With optB88-vdW//rev-vdW-DF2, we obtain for the reaction Ru(Me-amd)2(CO)2* → Ru(Me-amd)(CO)2* + Me-amd* on Ru(0001) precovered with 5.0 O per nm² (1.59 nm² cell, Me-amd: N,N'-dimethylacetamidinate) (remark: the same calculation in rev-vdW-DF2 missed its lab check on clean surfaces' barriers) an activation barrier from the adsorbed reactant of 0.48 eV and an energy of the transition state relative to the gas-phase reactant of -3.28 eV. With optB88-vdW//rev-vdW-DF2, we obtain for the dissociation of adsorbed CHCCCHO into adsorbed CHCCCH and O on Ir(100) (remark: the same calculation in rev-vdW-DF2 missed its lab check) an activation barrier from the adsorbed reactant of 1.07 eV. With r2SCAN+rVV10//rev-vdW-DF2, we obtain for Cp abstraction from adsorbed AlH2Cp, giving adsorbed AlH$_{2}$ and adsorbed Cp, on Al/Ru-terminated RuAl(110) (remark: the same calculation in rev-vdW-DF2 missed its lab check; an adsorbate's ring lies on the surface, and has nearly left its metal; only an estimate, as no saddle converged; the slab's lower magnetic state isn't used; further bonds break past the saddle) an activation barrier from the adsorbed reactant of 0.81 eV. With RPBE//rev-vdW-DF2, we obtain for the reaction MoCp2Cl2* → Mo(cyclo[CCHCHCHCH])CpCl2* + H* on Mo(110) precovered with 3.4 C2H5 per nm² (slab cell with a surface area of 1.75 nm²) (remark: an adsorbed state may be short-lived; it may split as it lands; further bonds break past the saddle) an activation barrier from the adsorbed reactant of 0.45 eV. With rev-vdW-DF2, we obtain for the reaction CH3OH* → CH3O* + H* on Al-terminated NiAl(100) (remark: this method missed its lab check) an activation barrier from the adsorbed reactant of 0.25 eV and an energy of the transition state relative to the gas-phase reactant of -0.79 eV. Calculations on SiF$_{2}$I(a) → SiFI(a) + F(a) on CoSi$_{2}$(110)-Co/Si with optB88-vdW//rev-vdW-DF2 (remark: the same calculation in rev-vdW-DF2 missed its lab check) yield an activation barrier from the adsorbed reactant of 0.84 eV. Calculations on the reaction cyclo[C(CH3)(CHC(CH3)(O))OSi]* → SiOC(CH3)(CHC(CH3)(O))* on Rh(100) with RPBE//rev-vdW-DF2 (remark: further bonds break past the saddle) yield an activation barrier from the adsorbed reactant of 1.34 eV. Calculations on CH$_{3}$N* → CH$_{3}$* + N* on θ-CuAl$_{2}$(101) (Al/Cu-terminated) with optB88-vdW//rev-vdW-DF2 (remark: the same calculation in rev-vdW-DF2 missed its lab check) yield an activation barrier from the adsorbed reactant of 1.88 eV.